Calculated properties

Within DFT (r2SCAN), Mn2LaRaO6 [P4/mmm, tetragonal] is found to have a density of 7.79 g/cm³, an energy above competing phases of 42 meV/atom, a cohesive energy of 5.64 eV/atom and a states at Fermi level of 0.10 per eV per atom.

Within DFT (PBE), VIn2CsS4 [I-42m, tetragonal] is found to have a density of 3.74 g/cm³, an energy above competing phases of 122 meV/atom and a cohesive energy of 3.63 eV/atom.